Simulation summary

Task: estimate the r²SCAN+rVV10 result for the TaB(010) [Cmcm]/Cr2O3(01-12) [R-3c] interface.
Answer: minimum interfacial distance 2.15 Å and interface dipole Δ 0.47 eV